Calculated properties

We ran r²SCAN+D3(BJ)-ATM on SnPd₂Ti₂ [R3̄m, no. 166] and found that its electronic density of states near the Fermi level (within about 0.2 eV) is 0.498 states/eV per atom, its spin polarisation near the Fermi level is 67.62 % and its maximum local spin moment is 0.900 μ_B.

We ran PBEsol on the (112̄0) facet of Ni₃Pt₃Fe [R3m, no. 160] (6.6 Å slab) (remark: doubtful: the cell isn't fully relaxed) and found that its electronic density of states near the Fermi level (within about 0.2 eV) is 1.431 states/eV per atom, its spin polarisation near the Fermi level is -49.36 % and its maximum local spin moment is 3.054 μ_B.

When the (101) facet of InRu₄Sc₅ [P4/mmm, no. 123] (9.4 Å slab) is calculated with optB88-vdW, the electronic density of states near the Fermi level (within about 0.2 eV) is 0.823 states/eV per atom.

When a slab model of the (001) surface of CrP₄ (≈11 Å thick, P → Sb substitution at the outermost P sites) is calculated with vdW-DF-cx, the electronic density of states near the Fermi level (within about 0.2 eV) is 0.484 states/eV per atom.

We ran LDA (VWN) on the (001) facet of MnSi₂ [I4/mmm, no. 139] (11.0 Å slab) and found that its electronic density of states near the Fermi level (within about 0.2 eV) is 0.655 states/eV per atom, its spin polarisation near the Fermi level is 29.00 % and its maximum local spin moment is 0.858 μ_B.

When the (100) facet of Al₅Ni₂TaTi₂ [P4/mbm, no. 127] (17.2 Å slab) is calculated with LDA, the electronic density of states near the Fermi level (within about 0.2 eV) is 0.624 states/eV per atom.

We ran PBEsol+SOC on the (10-11) surface of Co [P6/mmm] (9.8 Å film) and found that its electronic density of states near the Fermi level (within about 0.2 eV) is 1.062 states/eV per atom, its maximum local spin moment is 1.849 μ_B and its largest single-atom μ_orb (magnitude) is 0.105 μ_B.

When the (100) surface of Ta7Nb [I4/mmm] (4.6 Å film) is calculated with LDA, the electronic density of states near the Fermi level (within about 0.2 eV) is 1.427 states/eV per atom.

We ran HSE06 on the (100) surface of Ru3Co3Ni2Al4 [P2/m] (18.2 Å film) and found that its electronic density of states near the Fermi level (within about 0.2 eV) is 0.341 states/eV per atom, its spin polarisation near the Fermi level is -3.71 % and its maximum local spin moment is 1.774 μ_B.

We ran HSE06 on the (11-20) surface of Mg2YPd4Al [R-3m] (11.3 Å film) and found that its electronic density of states near the Fermi level (within about 0.2 eV) is 0.393 states/eV per atom.

When the (10-11) surface of Ni6Ga8Al [R-3] (11.1 Å film) is calculated with HSE06, the electronic density of states near the Fermi level (within about 0.2 eV) is 0.320 states/eV per atom.

We ran HSE06 on the (010) surface of InGa3AsSb3 [Cm] (5.5 Å film) and found that its electronic density of states near the Fermi level (within about 0.2 eV) is 0.272 states/eV per atom.